DFT results

* orthorhombic Ni4GeP [No. 62]: r2SCAN nearest-neighbour Ni–P distance 2.22 Å, nearest-neighbour Ni–Ge distance 2.28 Å
* tetragonal Al3CuPd4 [No. 123]: r2SCAN mean Pd Bader volume 20.2 Å^3, mean Cu Bader volume 11.5 Å^3, mean Al Bader volume 6.3 Å^3
* triclinic BiYCaSrO6 [No. 2]: r2SCAN shifted to the HSE06 gap refractive index at 589 nm nearly normal to the ab plane 2.02, principal refractive index at 589 nm (45° from a) 2.03, refractive index at 589 nm for light polarized in a second direction, also 45° from a 2.05
* alpha-U2N3: r2SCAN ωp 0.49 eV, root-mean-square Fermi velocity 0.43 ×10⁵ m/s, resistivity–mean free path product (ρλ) 95.6 ×10⁻¹⁶ Ω m², current spin polarisation P 100 %
* CsUTaO6 [Imma]: r2SCAN calculated direct band gap with SOC 1.73 eV
* SrY3S4 [Cmmm]: r2SCAN imaginary part of the interband dielectric function at 3 eV 0.64, imaginary part of the interband dielectric function at 5 eV 3.6
* tetragonal Al3Au4CuCa2 [No. 115]: r2SCAN nearest-neighbour Au–Al distance 2.49 Å, nearest-neighbour Cu–Au distance 2.59 Å, nearest-neighbour Ca–Au distance 3.30 Å
* tetragonal In5MgCa4 [No. 123]: r2SCAN 5s orbital population per In atom (occupied states) 1.6, In 5s-band center vs. EF (occupied states) -5.27 eV, 5p orbital population per In atom (occupied states) 2.7, In 5p-band center vs. EF (occupied states) -1.83 eV
* hexagonal Co4CeB [No. 191]: r2SCAN Ce 5d PDOS at EF (states/eV/Ce atom) 0.52, Ce 4f PDOS at EF (states/eV/Ce atom) 1.17, Co 3d PDOS at EF (states/eV/Co atom) 0.70, B 2p PDOS at EF (states/eV/B atom) 0.20
* rhombohedral Am6NpO12 [No. 148]: r2SCAN modulus of the Np atomic spin moment with SO coupling 1.46 μB, modulus of the Am atomic spin moment with SO coupling 5.09 μB, total spin magnetic moment with spin-orbit coupling 35.85 μB per formula unit
* monoclinic LiTlSe2O8 [No. 12]: r2SCAN conduction-band effective mass along b 0.39 m0, electron effective mass along a direction 18° from [100] 0.63 m0, me* at 18° from the ab-plane normal 0.78 m0
* α-ThC2 [C2/c]: r2SCAN 6d orbital population per Th atom (occupied states) 2.3, Th 6d-band center vs. EF (occupied states) -3.84 eV, 5f orbital population per Th atom (occupied states) 0.6, Th 5f-band center vs. EF (occupied states) -2.37 eV, 2p orbital population per C atom (occupied states) 3.0, C 2p-band center vs. EF (occupied states) -4.56 eV